F1 O7 Ta3 [Cmmm] was studied in r²SCAN, where its nearest-neighbour Ta–O distance equals 1.92 Å and its nearest-neighbour Ta–F distance equals 2.12 Å.